Crystal  Space group  System  Method  Remark  O 1s binding energy shift relative to defect-free bulk in the initial-state approximation (single atom 5.2 Å from the defect centre) [eV]
monoclinic HfO₂  P2₁/c  substitutional La impurity at the Hf site complexed with an interstitial H atom, in the q = 0 charge state  r²SCAN  such values missed their lab check  -0.21